r2SCAN+rVV10 run on otherwise H-covered 4H-SiC(000-1) with bilayer steps, reaction NH3(g) → NH2* + H* (dissociative adsorption; NH2 goes to the Si atom and H to the C atom) at an atom of a step's edge and the lower terrace's nearest (bare Si and bare C), 2.62 nm² cell finished: length of the new N-Si bond in the product = 1.72 Å, length of the new H-C bond in the product = 1.10 Å
r2SCAN run on β-phase Ga2O3 (C2/m) doped on Ga sites to Ta/(Ta + Ga) = 2.5 at.% (9.5×10²⁰ Ta atoms/cm³), periodic array of neutral dopants, site beside 6 O, at the undoped r2SCAN lattice, no spin-orbit coupling (remark: the same calculation in HSE06 missed its lab check) finished: calculated change in the band gap (undoped host with as many electrons in jellium) = -0.012 eV, rise of the absorption edge (undoped host with as many electrons in jellium) = 1.039 eV, optical effective mass (undoped host with as many electrons in jellium) = 0.425 m_e, unscreened plasma energy (undoped host with as many electrons in jellium) = 1.76 eV
r2SCAN+rVV10 run on amorphous Si3N4 with 4.3×10¹⁴ cm⁻² NH2 and 4.3×10¹⁴ cm⁻² NH, reaction N-H* + Ru(C6H6)(chd) → N-Ru(C6H6)(chd·H)* (Ru(C6H6)(chd) = (benzene)(1,3-cyclohexadiene)ruthenium) at a full inhibitor layer of acetic acid (bound by AcOH + NH2* → C2H3O2* + NH3; 4.3 per nm²), less one molecule per cell,, 1.16 nm² cell (remark: a spectator ligand has slipped on or left its metal; one patch of a glass that a learned potential made; the slab has a lower form) finished: Bader charge of the reacting N atom at the transition state = -1.97 e, Bader charge of the reacting H atom at the transition state = 0.12 e, Bader charge of the reacting Ru atom at the transition state = 0.67 e, Bader charge of the reacting C atom at the transition state = -0.10 e
rev-vdW-DF2 run on O in place of one Si atom 5.1 Å below the Si-terminated PtSi(011) surface, axes b < a < c, O relaxes off the site finished: height of O above the clean surface's top atoms = -4.18 Å, displacement of O from the lattice site = 1.26 Å, distance from O to the nearest Si = 1.67 Å, Bader charge of O = -1.23 e, largest displacement of a host atom = 0.22 Å
optB86b-vdW run on AbA BcB-stacked WSe2 bilayer at 0° twist, at -1% biaxial strain, sites lettered from the bottom, anions in capitals (remark: not checked against measurements) finished: electrostatic potential step (vacuum above minus below) = -46.6 mV, interlayer shear mode of rigid layers = 14.4 cm-1, interlayer breathing mode of rigid layers = 24.9 cm-1, splitting of the top two valence bands at K = 54 meV, mean electrostatic potential at the upper layer's atoms minus the lower's = -44.5 mV
harmonic transition-state theory on optB88-vdW//rev-vdW-DF2 run on decomposition of the CuI adsorbate to Cu and I adatoms on aluminum-terminated theta-CuAl2(001) (remark: the same calculation in rev-vdW-DF2 missed its lab check on barriers; the saddle has no imaginary mode on a rigid slab; the surface itself rearranges) finished: log10 of the forward rate constant in s⁻¹ (200 °C) = 9.0, log10 of the forward rate constant in s⁻¹ (300 °C) = 9.5, log10 of the forward rate constant in s⁻¹ (400 °C) = 9.9, log10 of the reaction probability per collision from the gas (300 °C) = 0.0
r2SCAN-D4//ωB97X-D3(BJ) run on gas-phase dissociative electron attachment e⁻ + GaMe2(CH2Ph) → GaMe2 + CH2Ph⁻ (remark: not checked against measurements) finished: thermochemical threshold energy at 0 K = 1.70 eV
LAK on r2SCAN geometries run on amorphous mixed oxide of indium, gallium and zinc in the atomic proportions 2:1:1, In atom (neighbours O at 2.13, 2.15, 2.21, 2.23, 2.27 and 2.37 Å; nearest metal Zn at 3.08 Å; 4.11 Å from the defect) at an O vacancy (charge +1; the missing O was bonded to 1 In, 1 Ga and 1 Zn; nearest metals Ga at 1.7 Å, In at 1.9 Å, Zn at 2.0 Å, Ga at 3.2 Å and Zn at 3.5 Å) (remark: a learned potential made the glass; this form is never the stable one in HSE06) finished: net s spin on the atom (in its PAW sphere) = 0.001 electrons, net p spin on the atom (in its PAW sphere) = 0.000 electrons, net d spin on the atom (in its PAW sphere) = 0.000 electrons
LDA run on Ruddlesden-Popper Sr3Ti2O7, stress-free, space group I4/mmm, the ideal Ruddlesden-Popper cell's axes a ≤ b (remark: this method missed its lab check) finished: lattice constant a = 3.850 Å, lattice constant b = 3.850 Å, lattice constant c = 20.031 Å, volume per formula unit = 148.43 Å³
scalar-relativistic LDA run on Al + W system (two neutral atoms in free space), lowest electronic state found, head-on collision, by centre-of-mass energy (remark: not checked against measurements) finished: distance of closest approach (at 300 eV) = 0.779 Å, distance of closest approach (at 1000 eV) = 0.551 Å, distance of closest approach (at 3000 eV) = 0.3833 Å
HSE06 on r2SCAN geometries run on amorphous InGaZnO4 (a-InGaZnO4), In atom (bonded to 5 O at 2.05 to 2.20 Å), defect-free, quenched sample 3 (remark: such values missed their lab check, which had only other elements; a learned potential made the glass) finished: quadrupole coupling C_Q of ¹¹⁵In = 174 MHz
HISS run on oxygen-vacancy–hydrogen complex near the interface of an amorphous HfO2 film on amorphous InGaZn4O7, 1.8 Å into the amorphous HfO2 from interface 1 (remark: one site in one model; the defect moves or rebonds away from this site; a lower structure may be missing; the passivant doesn't stay bonded at the defect; not checked against measurements) finished: passivation reaction energy (negative if exothermic) exchanging atoms with H2 molecules (Fermi level at mid-gap of amorphous InGaZn4O7) = -2.09 eV
ωB97M-V//r2SCAN+rVV10 with a CCSD(T) cluster correction run on Si(100)-(2×1):H with one H on each dimer atom, etch step (*Ge)2(*GeH)SiH + HCl(g) → (*Ge)2SiHCl + *GeH2 (HCl breaking the Si-Ge dimer bond; Ge in place of three of the site's Si neighbours), 1.18 nm² cell (remark: not checked against measurements) finished: adsorption energy before reaction (negative if bound) = -0.15 eV, reaction energy (from the separated reactants to the product) = -0.80 eV
ωB97M-V//ωB97X-D3(BJ) run on gaseous W(CO)2(NH3)⁺, cation of: amminedicarbonyltungsten finished: ground-state spin multiplicity = 4
rev-vdW-DF2//r2SCAN+rVV10 run on Nb(110) with 0.8×10¹⁴ cm⁻² Cl adsorbed on the terrace, etch step *NbCl3 + *Cl → NbCl4(g) (the Nb is an adatom, and takes Cl from the terrace), 1.23 nm² cell (remark: not checked against measurements; a higher saddle may lie on the way; the open-shell product is less sure) finished: overall barrier (largest rise from any state to a later one, desorption included) = 5.71 eV
HSE06-D3(BJ)//r2SCAN+rVV10 run on hydroxylated (-111) facet of monoclinic HfO2 carrying 2.3 terminal OH per nm², 2.3 bridging OH per nm² and 2.3 H2O per nm², etch step *Hf + *OH + HF(g) + NH3(g) → *Hf-F + H2O(g) + NH3(g) (HF turning OH into H2O, with NH3 as the proton's relay), 1.31 nm² cell (remark: not checked against measurements) finished: co-adsorption energy of both molecules before reaction (negative if bound) = -2.08 eV, reaction energy (from the separated reactants to the separated products) = -0.24 eV, reaction energy (from the separated reactants to the separated products, at the best site found) = -0.45 eV